Calculated properties

## ZrRuNiIn(110) surface [F4̄3m], 9.0 Å film
BEEF-vdW results
work function: 4.23 eV

## Cu₂InAlTe₄(100) surface [I4̄], 6.1 Å film
HSE06 results
computed band gap: 1.51 eV

## Sr2H2BrI [P4mm], neutral I-on-Br antisite, 24-atom cell
r2SCAN results
computed widest gap near the Fermi level: 3.899 eV
computed gap between filled and empty levels: 3.899 eV

## Hf3Ta2NbC6 [P3m1], Zr substituting for Hf (site 2 of 3), 1 in 9
r2SCAN+SOC results
density of states within about 0.4 eV of the Fermi level: 0.241 states/eV per atom

## Ca₄AlSn₃(101) surface [I4/mcm], 5.3 Å film
r2SCAN results
surface energy: 0.76 J/m2

## Rb4BeP2, (11-20) film, about 9 Å thick (on the ordered crystal's own axes)
vdW-DF3-opt1 results
computed band gap: 0.19 eV

## Hf5IrGa2 [Fmmm], Sc substituting for Hf (6-fold site), 1 in 20
r2SCAN+SOC results
density of states within about 0.4 eV of the Fermi level: 0.941 states/eV per atom

## RbBaHgBi(110) surface [F4̄3m], 8.9 Å film
HSE06 results
mean distance to the nearest neighbour: 3.575 Å
distance between the film's outermost nuclei: 7.079 Å
shortest distance between two atoms: 3.486 Å

## Ru₃Rh₂CoAl₆(001) surface [Immm], 12.5 Å film
HSE03 results
work function: 4.76 eV

## lanthanum cobaltate(001) surface [Pnma], 5.4 Å film
PBEsol results
work function: 4.55 eV

## TiAuAl2 [P4/mmm], Zr substituting for Ti, 8.33% Zr
r2SCAN results
density of states within about 0.4 eV of the Fermi level: 0.446 states/eV per atom

## CaPt₂ZnSi [P4/nmm], neutral Pt vacancy defect (5-fold site), 30-atom cell, from the pure elements
optB88-vdW results
remark: doubtful: it includes the strain energy of another functional's geometry
defect formation energy: 2.17 eV

## Ba3RuN3 [P63/m], (0001) surface, 10.9 Å film
MS1 results
remark: doubtful: it includes the strain energy of another functional's geometry
surface energy: 0.46 J/m2

## La₃Fe₂N₃P₂(100) surface [I4/mmm], 3.8 Å film
r2SCAN results
density of states within about 0.2 eV of the Fermi level: 0.253 states/eV per atom
spin polarisation near the Fermi level: -47.03 %
largest spin moment on one atom: 2.550 μB

## HfNbV2C4 [R3m]
LDA results
remark: doubtful: it includes the strain energy of another functional's geometry
energy of formation: -0.60 eV/atom

## CdInPSe, (11-20) film, about 8 Å thick (on the ordered crystal's own axes), with Sb for the outermost P
optB86b-vdW results
ionization energy: 5.18 eV

## BeCdSnSiP4 [I-4]
LDA results
hole mass (harmonic mean over directions): 0.229 m_e

## TiIrAu [C2/m], (100) surface, 4.4 Å film
GAM results
remark: doubtful: it includes the strain energy of another functional's geometry
surface energy: 1.58 J/m2

## Ag₂Cu₄Al [R3m]
optB88-vdW results
density of states within about 0.2 eV of the Fermi level: 0.292 states/eV per atom

## ZrTiPd [I4mm], Hf substituting for Ti, 1 in 9
PBEsol results
substitution energy: -0.12 eV

## galena (PbS) [Fm-3m], Se substituting for S, 12.5% Se
M06-HF results
computed widest gap near the Fermi level: 5.338 eV
computed gap between filled and empty levels: 5.338 eV
experimental value: undoped PbS (cubic, Fm-3m): band gap 0.41 eV (298 K)

## TiTaWRu(110) surface [P4mm], 8.9 Å film
HSE06 results
remark: doubtful: it includes the strain energy of another functional's geometry
surface energy: 3.14 J/m2

## CaNi₂Ga(101̄0) surface [P6₃/mmc], 3.5 Å film
HSE06 results
work function: 3.10 eV

## BaSr₃Pd(100) surface [I4mm], 9.1 Å film
HSE06 results
computed band gap: 0.00 eV

## VMoF₆(101̄0) surface [R3̄], 4.5 Å film
LDA+U results
remark: doubtful: it includes the strain energy of another functional's geometry
surface energy: 0.67 J/m2

## AsS2 [P21], Mo substituting for S (site 8 of 8), 1 in 16
r2SCAN results
computed widest gap near the Fermi level: 0.556 eV
computed gap between filled and empty levels: 0.556 eV

## Cs2PtF6 [P-3m1], (11-20) surface, 6.2 Å film
HSE06 results
mean distance to the nearest neighbour: 2.140 Å
distance between the film's outermost nuclei: 5.166 Å
shortest distance between two atoms: 1.922 Å

## Ti₄BiSb₃ [R3]
vdW-DF-C09 results
density of states within about 0.4 eV of the Fermi level: 0.655 states/eV per atom

## Zr₂AuAg(100) surface [I4/mmm], 10.6 Å film
optB88-vdW results
density of states within about 0.2 eV of the Fermi level: 1.287 states/eV per atom

## SrCo₂Ga₂(100) surface [I4/mmm], 6.2 Å film
HISS results
remark: doubtful
spin polarisation near the Fermi level: -1.27 %

## KNa₂CrO₄(100) surface [I4̄2m], 5.7 Å film
PBEsol results
work function: 3.03 eV

## HfNiPdSn [F4̄3m]
HISS results
density of states within about 0.4 eV of the Fermi level: 0.270 states/eV per atom
energy of mixing from HfPd2Sn and HfNi2Sn in the Fm-3m structure: 38.66 meV/atom